At the Slack's formula on r²SCAN's elastic constants level, Kurrol's salt (NaO3P) (space group P21/c) shows a lattice thermal conductivity at 300 K by Slack's formula of 1.4 W/(m K).

According to Slack's formula on r²SCAN+U's elastic constants, tetragonal Mn3O4 (space group I41/amd) has a lattice thermal conductivity at 300 K by Slack's formula of 3.09 W/(m K). When it is measured, the thermal conductivity is 7.23 W/(m K) (ceramic, 310.9 K, bulk density 4.21 g/cm3).

According to Slack's formula on r²SCAN's elastic constants, chalcopyrite As2BeSi has a lattice thermal conductivity at 300 K by Slack's formula of 24.12 W/(m K).

At the Slack's formula on r²SCAN's elastic constants level, monoclinic Te3Tl2 (space group C2/c) shows a lattice thermal conductivity at 300 K by Slack's formula of 0.4 W/(m K). In the lab, it shows a thermal conductivity of 0.5 W/(m K) (polycrystal, lattice part, hot-pressed, approximate).

According to Slack's formula on r²SCAN's elastic constants, stannite Cu2GeS4Zn has a lattice thermal conductivity at 300 K by Slack's formula of 4.8 W/(m K).

At the Slack's formula on r²SCAN's elastic constants level, trigonal CaMg2P2 (space group P-3m1) shows a lattice thermal conductivity at 300 K by Slack's formula of 27.4 W/(m K).

At the Slack's formula on r²SCAN's elastic constants level, tetragonal Al2GeTe (space group I-42d) shows a lattice thermal conductivity at 300 K by Slack's formula of 6.9 W/(m K).

According to Slack's formula on r²SCAN+rVV10's elastic constants, monoclinic Li5S4Y (space group C2/m) has a lattice thermal conductivity at 300 K by Slack's formula of 8.56 W/(m K).

At the Slack's formula on r²SCAN's elastic constants level, orthorhombic CsCuO2 (space group Cmcm) shows a lattice thermal conductivity at 300 K by Slack's formula of 0.6 W/(m K).